Calculated properties

Experimentally, K2SnCl6 (K2PtCl6 type, Fm-3m) at ambient pressure has a = 9.96 Å. Experimentally, K2SnCl6 (cubic, Fm-3m) at ambient pressure has a density of 2.71 g/cm³. PBEsol gives potassium hexachlorostannate(IV) (K2SnCl6) in Fm-3m, cubic (at 1 GPa) a cell parameter a of 9.773 Å, a D_calc of 2.915 g/cc and a mean nearest-neighbour distance of 2.659 Å. PBEsol predicts that FeCo5 in Cm has a cell parameter a of 9.069 Å, a length of lattice vector b of 2.458 Å, a unit-cell edge length c of 5.847 Å, a D_calc of 9.264 g/cc, a mean nearest-neighbour distance of 2.430 Å and an angle β between the conventional lattice vectors a and c of 105.4 degrees.